DFT results

At the ωB97M-V//r2SCAN+rVV10 with a CCSD(T) cluster correction level, the etch step (*O)3Si(OH) + HF(g) + HF(g) → (*O)2SiF(OH) + *OH + HF(g) (HF breaking the Si-O back bond, with a second HF as the proton's relay) on amorphous SiO2 surface with an OH density of 4.1 nm⁻² (at a site where one Si atom starts bonded to O at 1.59, O at 1.61, O at 1.64, O at 1.65 Å, 1.45 nm² cell) (remark: not checked against measurements; a better way to the gas may need less; one patch of a glass that a learned potential made; one site of one small amorphous model; the surface is metastable, as it has a lower form) shows a ΔE_des of the gaseous product of 0.29 eV.
At the DD-r2SCAN level, an indium-site vacancy in zinc-blende indium(III) phosphide (net spin 1 μB at charge -2 and 0 μB at charge -3) (remark: such values missed their lab check) shows a vertical emission energy for recombination of a conduction band electron with the defect in charge state -2 of 0.07 eV, a vertical optical ionization energy, electron to the conduction band, initial charge state -3 of 0.75 eV, a vertical emission energy for radiative capture of a hole by the defect in charge state -3 of 0.73 eV and a vertical optical ionization energy, hole to the valence band, initial charge state -2 of 1.41 eV.
According to r2SCAN on HSE06 geometries, a vanadium interstitial defect in diamond cubic elemental silicon (charge +1, spin 2, about D2d symmetry, nucleus: Si with 4 Si at 2.35 to 2.41 Å and 1 V at 2.74 Å, 2.74 Å from the atom with the most spin, mean of 4 alike) (remark: the ground state is unsure; the isotropic part lacks core polarization) has an isotropic part of the ²⁹Si hyperfine tensor of 4.00 MHz and an axial component b of the ²⁹Si hyperfine tensor (A∥ = a + 2b) of -2.39 MHz.
According to PBE0-D3(BJ)//ωB97X-D3(BJ), the gas-phase oxidative addition Mo(CH2CHCH2)Cp(CO) + CH3CH2I → Mo(CH2CHCH2)(C2H5)CpI(CO) (remark: the same calculation in ωB97M-V missed its lab check on transition metals' reaction enthalpies) has an enthalpy of reaction at 298 K of -102.5 kJ/mol.